First-principles data

Task: estimate the HSE06-D3(BJ)//r2SCAN+rVV10 result for a full inhibitor layer of trichloro(propyl)silane (bound by Si(nPr)Cl3 + H* → SiC3H7Cl2* + HCl) on amorphous HfO2 film surface with an areal OH density of 6.7/nm² (surface cell area 1.19 nm², 2.5 molecules nm⁻²) (remark: r2SCAN+rVV10 missed its lab check on layers' densities and losses; one patch of a glass that a learned potential made).
Answer: reaction energy per molecule, averaged over the layer -0.95 eV and reaction energy of re-inserting the least stable molecule into the layer -0.75 eV